Calculated properties

formula	symmetry	system	functional	CBM depth below vacuum [eV]
hexagonal gallium monotelluride	No. 194	freestanding sheet, 2 ML	LDA	4.31